Within PET-OMat-S (machine-learned potential), CoFe₆Ni₇ (space group P4/mmm, No. 123) is found to have an energy of formation of -0.05 eV per atom.
Within HSE06, Mg₃La₃Pt₂Ag (space group P6̄2m, No. 189) (remark: doubtful: it includes the strain energy of another functional's geometry) is found to have an energy of formation of -0.78 eV per atom.
Ru₆Ag₆CuNi₃ (space group Fmm2, No. 42) was studied in BEEF-vdW (remark: doubtful: it includes the strain energy of another functional's geometry), where its energy of formation equals 0.42 eV per atom.
PdCuIn2 (space group P-6m2) was studied in LDA (remark: doubtful: it includes the strain energy of another functional's geometry), where its energy of formation equals -0.09 eV per atom.
CoAl₂Ga₂ (space group C2/m, No. 12) was studied in r2SCAN, where its energy of formation equals -0.20 eV per atom.
Within HSE06, ZrV₂C₂ (space group Immm, No. 71) is found to have an energy of formation of -0.81 eV per atom.
W₂IrPt (space group Pmmm, No. 47) was studied in HSE06 (remark: doubtful: it includes the strain energy of another functional's geometry), where its energy of formation equals -0.27 eV per atom.
AgC₂N₃ (silver dicyanamide) (space group Cmcm, No. 63) was studied in HSE06+D3(BJ) (remark: doubtful: it includes the strain energy of another functional's geometry), where its energy of formation equals 0.45 eV per atom.